rhombohedral RbBaSrO6I (R3, rhombohedral) by r²SCAN -> C33 105.4 GPa, C44 17.96 GPa, νH 0.289, vL (polycrystal) 4.095 km s⁻¹, S-wave velocity of the polycrystalline material 2.232 km s⁻¹, Debye characteristic temperature from elastic data 280.9 K
rhombohedral Pb5S4Te (R-3m, rhombohedral) by GGA-PBEsol -> C33 79.70 GPa, C44 49.21 GPa, νH 0.266, vL (polycrystal) 3.523 km s⁻¹, S-wave velocity of the polycrystalline material 1.990 km s⁻¹, Debye characteristic temperature from elastic data 219.4 K